A surface Hf atom (bonded to 6 O, and to F of the adsorbate; 2.0 Å below the adsorbate-free surface's top heavy atom) beside reacted HF (split into F (on Hf) and H (on O)) on hydroxylated m-HfO<sub>2</sub>(-111) slab with 2.3 singly coordinated and 2.3 bridge-bonded OH groups per nm² of surface (adsorbed at an areal density of 0.76/nm²) was studied in PBEsol ΔSCF on r2SCAN+rVV10 geometries (remark: its lab check passed, but had no case like this; other products may be lower; less sure for a transition metal in a compound), where its Hf 4f7/2 binding energy shift relative to the substrate peak equals 0.14 eV.